First-principles data

gaseous AlF2I, name: difluoroiodoaluminium / ωB97M-V without VV10//ωB97X-D3(BJ) / μ_tot 1.13 D
amorphous In-Zn oxide (In:Zn = 1:1), Zn atom (with a share of the trapped electrons; neighbours O at 1.98, 2.06 and 2.10 Å; nearest metal Zn at 2.62 Å; 4.12 Å from the defect) at interstitial H (charge -1; as a hydroxyl; nearest metals Zn at 2.0 Å, In at 2.4 Å, In at 2.7 Å, In at 2.7 Å and In at 3.0 Å) / HSE06 ΔSCF on r²SCAN geometries (remark: not checked against measurements; a learned potential made the glass; metals trap two of the electrons, and in HSE06 such forms are almost never as stable as charge +1; without the cell's charged background, about 0.2 eV higher per unit of positive charge) / Zn 2p binding energy relative to the average for zinc in the defect-free film 0.12 eV
second transition state in the aqueous cleavage of the Si-O bond of SiH(OSiH3)2-OSiH3 (a cluster model of hydrogen silsesquioxane) by OH⁻, 3 further explicit waters, etchant at 1 mol/L, associative path; at this point: Si-O breaks / B3LYP-D4/C-PCM / silicon–oxygen separation along the bond to the leaving group 2.439 Å / magnitude of the imaginary wavenumber 113 cm⁻¹
hydroxylated α-cristobalite SiO2(101) (single silanols, 4.9 OH/nm²), Cl atom (in Cl2H2MoO2; bonded to Mo; accepting 2 H bonds from O) of the adsorbed product of the step O-MoCl3(OH)* + H2O → O-MoCl2(OH)2* + HCl (earlier: MoCl5 binds at O-H and loses Cl as HCl, then H2O replaces the grafted group's Cl with OH, releasing HCl), adsorbate coverage of 0.61 per nm² / PBEsol ΔSCF on r²SCAN+rVV10 geometries (remark: not checked against measurements; the product may have lower forms) / Cl 2p3/2 XPS chemical shift referenced to the Cl atom bonded to H in the free HCl molecule -2.76 eV